When the (100) surface of KNaEuNbO5 (P4/nmm) (8.5 Å film) is calculated with HSEsol, the calculated band gap is 3.4 eV.

When FeCr2Se4 (110) (C2/m, No. 12) (10.2 Å film) is calculated with DFT-PBEsol, the work function is 4.8 eV.

When Zn on the Au site (Zn_Au) in Lu2Au2In (P4/mbm, No. 127) (1 in 12) is calculated with r2SCAN+rVV10, the density of states within about 0.4 eV of the Fermi level is 0.496 states/eV per atom.

When Al2TaNbO8 (Cm, No. 8) is calculated with MS1 (remark: doubtful: it includes the strain energy of another functional's geometry), the formation energy is -3.0 eV per atom.

We ran HISS on Au on the Cu site (Au_Cu) (site 2 of 2) in BaSr3Cu2 (C2/m, No. 12) (1 in 12) and found that its density of states within about 0.4 eV of the Fermi level is 0.711 states/eV per atom.

We ran DFT (r2SCAN) on the (001) surface of GeSi2 (Pmna) (5.5 Å film, hydrogen-capped) and found that its electron affinity is 3.2 eV.

We ran WC on YZrN2 (R-3m, No. 166) and found that its density of states within about 0.2 eV of the Fermi level is 0.240 states/eV per atom and its mean Fermi velocity is 8.182 10⁵ m/s.

When KMg2Cd2As3 (11-20) (R-3m, No. 166) (8.8 Å film) is calculated with hybrid DFT (HSE06), the calculated band gap is 1.6 eV.